First-principles data

formula  space group  case  theory  remark  result
YAM (Y4Al2O9)  #14  (011) facet, top layer half a layer of O, then half a layer of O and Al  r²SCAN  -  surface energy 1.4 J/m²
Zn3Se2S  Cc  (010) surface, ending in Zn2Se2 over Zn2SeS, from the bulk band edges  r²SCAN  -  ionization potential 6.0 eV
SrBe3O4  #190  V_O center, site 2d at 2/3 1/3 0.25, in the growth that favours it most  r2SCAN with HSE06 band edges  further charges may be stable  formation energy with Fermi level in mid gap -0.45 eV
Li2C6H4O8S2·2H2O  #2  N_O center, site 2i at 0.11 0.86 0.65, in equilibrium with the phases into which the crystal would decompose  r2SCAN+rVV10 with HSE06 band edges  further charges may be stable  formation energy with Fermi level in mid gap 1.64 eV
ScAlTeO6  P-31c  Te vacancy, in the growth that favours it most  r2SCAN with HSE06 band edges  further charges may be stable  formation energy with Fermi level at valence band top (charge +4) 4.69 eV; formation energy with Fermi level at valence band top (charge +3) 5.09 eV; formation energy with Fermi level at valence band top (charge +2) 6.39 eV; formation energy with Fermi level at valence band top (charge +1) 7.98 eV; formation energy with Fermi level at valence band top (charge 0) 9.91 eV; formation energy with Fermi level at valence band top (charge -1) 12.53 eV
K2(OH)Br  #11  V_H center  r2SCAN with HSE06 band edges  further charges may be stable  emission width at 300 K (hole capture at charge -1) 0.57 eV
beta-Ga2O3  C2/m  C on O's site next to Mg on Ga's site  r²SCAN  the host may rearrange around C_O–Mg_Ga(+3)  metastable transition level above valence band (+4/+3) 0.97 eV
TiSnO4  #109  Ti_Sn center, in the growth that favours it most  r2SCAN with HSE06 band edges  further charges may be stable  formation energy with Fermi level in mid gap -0.09 eV